{"formula": "trigonal ZrTiVN3", "sg": "P3m1, no. 156", "xc": "GGA-PBE", "volume [Å³ per atom]": 10.1}
{"formula": "hexagonal Al4AsPTe3", "sg": "P-6m2, no. 187", "xc": "r²SCAN", "near-Fermi-level density of states (DOS, window half-width ≈ 0.2 eV) [states/eV per atom]": 0.207}